Simulation summary

crystal & symmetry & case & theory & remark & result \\
\hline
wurtzite GaN & P63mc & Fe on Ga's site next to interstitial F, net spin 3 μB at charge +1 and 4 μB at charge 0, in a metastable form at charge +1 & HISS & the same atoms are lower as another defect; the pair isn't bound at some charges; from an extrapolated curve; such values missed their lab check & Franck–Condon energy E$_{FC}$ in final charge state +1, from the ground-state geometry of initial charge state 0 0.56 eV; electron–phonon coupling strength (Huang–Rhys factor) in charge state +1, from the geometry of charge state 0 18 \\
3C-SiC & F-43m & Sc on Si's site, net spin 0 μB at charge +1 and 1 μB at charge 0 & HSE06 & the spin is unsure; may be a broken-symmetry spin state; from an extrapolated curve; such values missed their lab check & Franck–Condon energy E$_{FC}$ in final charge state +1, from the ground-state geometry of initial charge state 0 0.40 eV; electron–phonon coupling strength (Huang–Rhys factor) in charge state +1, from the geometry of charge state 0 7.8 \\
rutile (TiO$_2$) & - & Pt$_{\mathrm{Ti}}$, net magnetization 2 μB (q = +2), 1 μB (q = +1) & r²SCAN & the spin is unsure; depends on the cell's size; from an extrapolated curve; such values missed their lab check & Franck–Condon energy E$_{FC}$ in final charge state +2, from the ground-state geometry of initial charge state +1 0.47 eV; electron–phonon coupling strength (Huang–Rhys factor) in charge state +2, from the geometry of charge state +1 9.1 \\
monoclinic Ga$_2$O$_3$ & - & Ca$_{\mathrm{Ga}}$-Vac$_{\mathrm{Ga}}$ associate, on a 4-coordinated Ga (⟨Ga–O⟩ = 1.84 Å) and a 6-coordinated Ga (⟨Ga–O⟩ = 2.00 Å), M = 2 μB (q = +2) and 1 μB (q = +1), metastable structure at q = +2, +1 & r²SCAN & one charge is never the lowest (negative U); the same atoms are lower as another defect; may be a broken-symmetry spin state; one charge would lose its carrier to a band; from an extrapolated curve; such values missed their lab check & Franck–Condon energy E$_{FC}$ in final charge state +2, from the ground-state geometry of initial charge state +1 0.34 eV; electron–phonon coupling strength (Huang–Rhys factor) in charge state +2, from the geometry of charge state +1 6.0 \\
alpha-quartz SiO$_2$ & P3$_2$21, trigonal & S$_{\mathrm{O}}$-Zr$_{\mathrm{Si}}$ associate, net spin moment: 1 μB for charge +3, 0 μB for charge +2, metastable defect configuration for charge +3 & DD-r2SCAN & it has rearranged away from the named sites; an unsure charge correction; such values missed their lab check & Franck–Condon energy E$_{FC}$ in final charge state +3, from the ground-state geometry of initial charge state +2 1.25 eV; electron–phonon coupling strength (Huang–Rhys factor) in charge state +3, from the geometry of charge state +2 32; effective phonon energy at charge +3, +3/+2 configuration coordinate 31 meV; Franck–Condon energy E$_{FC}$ in final charge state +2, from the ground-state geometry of initial charge state +3 1.43 eV; electron–phonon coupling strength (Huang–Rhys factor) in charge state +2, from the geometry of charge state +3 35; effective phonon energy at charge +2, +3/+2 configuration coordinate 33 meV \\
wurtzite AlN & P63mc & Li on Al's site, net spin 1 μB at charge -1 and 0 μB at charge -2 & HSE06 & such values missed their lab check & Franck–Condon energy E$_{FC}$ in final charge state -1, from the ground-state geometry of initial charge state -2 0.73 eV; electron–phonon coupling strength (Huang–Rhys factor) in charge state -1, from the geometry of charge state -2 11; effective phonon energy at charge -1, -1/-2 configuration coordinate 59 meV; Franck–Condon energy E$_{FC}$ in final charge state -2, from the ground-state geometry of initial charge state -1 0.89 eV; electron–phonon coupling strength (Huang–Rhys factor) in charge state -2, from the geometry of charge state -1 12; effective phonon energy at charge -2, -1/-2 configuration coordinate 69 meV \\
Si & - & Ge$_{\mathrm{Si}}$-Se$_{\mathrm{Si}}$ associate, net magnetization 0 μB (q = +2), 1 μB (q = +1) & DD-r2SCAN & such values missed their lab check & Franck–Condon energy E$_{FC}$ in final charge state +2, from the ground-state geometry of initial charge state +1 0.03 eV; electron–phonon coupling strength (Huang–Rhys factor) in charge state +2, from the geometry of charge state +1 0.93; effective phonon energy at charge +2, +2/+1 configuration coordinate 32 meV; Franck–Condon energy E$_{FC}$ in final charge state +1, from the ground-state geometry of initial charge state +2 0.03 eV; electron–phonon coupling strength (Huang–Rhys factor) in charge state +1, from the geometry of charge state +2 0.93; effective phonon energy at charge +1, +2/+1 configuration coordinate 32 meV \\
corundum (Al$_2$O$_3$) & - & Mo$_{\mathrm{i}}$, net magnetization 1 μB (q = +5), 2 μB (q = +4) & HISS & the same atoms are lower as another defect; an unsure charge correction; such values missed their lab check & Franck–Condon energy E$_{FC}$ in final charge state +5, from the ground-state geometry of initial charge state +4 1.15 eV; electron–phonon coupling strength (Huang–Rhys factor) in charge state +5, from the geometry of charge state +4 13; effective phonon energy at charge +5, +5/+4 configuration coordinate 79 meV; Franck–Condon energy E$_{FC}$ in final charge state +4, from the ground-state geometry of initial charge state +5 1.19 eV; electron–phonon coupling strength (Huang–Rhys factor) in charge state +4, from the geometry of charge state +5 14; effective phonon energy at charge +4, +5/+4 configuration coordinate 80 meV \\
baddeleyite-type HfO$_2$ & - & In$_{\mathrm{Hf}}$-Nb$_{\mathrm{Hf}}$ associate, net magnetization 0 μB (q = 0), 1 μB (q = -1) & HSE06 & such values missed their lab check & Franck–Condon energy E$_{FC}$ in final charge state 0, from the ground-state geometry of initial charge state -1 0.92 eV; electron–phonon coupling strength (Huang–Rhys factor) in charge state 0, from the geometry of charge state -1 15; effective phonon energy at charge 0, 0/-1 configuration coordinate 56 meV; Franck–Condon energy E$_{FC}$ in final charge state -1, from the ground-state geometry of initial charge state 0 0.93 eV; electron–phonon coupling strength (Huang–Rhys factor) in charge state -1, from the geometry of charge state 0 15; effective phonon energy at charge -1, 0/-1 configuration coordinate 55 meV \\
cubic Sc2O3 & Ia-3 & N on O's site, net spin 1 μB at charge +2 and 0 μB at charge +1 & r²SCAN & such values missed their lab check & Franck–Condon energy E$_{FC}$ in final charge state +2, from the ground-state geometry of initial charge state +1 1.21 eV; electron–phonon coupling strength (Huang–Rhys factor) in charge state +2, from the geometry of charge state +1 19; effective phonon energy at charge +2, +2/+1 configuration coordinate 58 meV; Franck–Condon energy E$_{FC}$ in final charge state +1, from the ground-state geometry of initial charge state +2 1.22 eV; electron–phonon coupling strength (Huang–Rhys factor) in charge state +1, from the geometry of charge state +2 21; effective phonon energy at charge +1, +2/+1 configuration coordinate 53 meV \\
As1 Ga1 & - & W$_{\mathrm{i}}$, net magnetization 1 μB (q = +1), 0 μB (q = 0) & DD-r2SCAN & such values missed their lab check & Franck–Condon energy E$_{FC}$ in final charge state +1, from the ground-state geometry of initial charge state 0 0.18 eV; electron–phonon coupling strength (Huang–Rhys factor) in charge state +1, from the geometry of charge state 0 14; effective phonon energy at charge +1, +1/0 configuration coordinate 12 meV; Franck–Condon energy E$_{FC}$ in final charge state 0, from the ground-state geometry of initial charge state +1 0.18 eV; electron–phonon coupling strength (Huang–Rhys factor) in charge state 0, from the geometry of charge state +1 12; effective phonon energy at charge 0, +1/0 configuration coordinate 14 meV \\
bixbyite In$_2$O$_3$ & - & Br$_{\mathrm{O}}$, net magnetization 1 μB (q = +2), 0 μB (q = +1) & r²SCAN & one charge would lose its carrier to a band; from an extrapolated curve; such values missed their lab check & Franck–Condon energy E$_{FC}$ in final charge state +2, from the ground-state geometry of initial charge state +1 0.75 eV; electron–phonon coupling strength (Huang–Rhys factor) in charge state +2, from the geometry of charge state +1 37 \\